| Crystal | Symmetry | Functional | Result | expt. |
|---|---|---|---|---|
| sodium tetracyanoborate (NaBC4N4) | Fd-3m | r2SCAN meta-GGA | energy above the ground-state hull 437 meV per atom; E_coh per atom 5.68 eV atom⁻¹; D_calc 1.12 g/cc | density = 1.15 g/cm³ (cubic, single crystal, calculated from X-ray cell) |
| FeAgAl2 | P4/mmm | r2SCAN meta-GGA | atomic volume 14.0 Å^3/atom | - |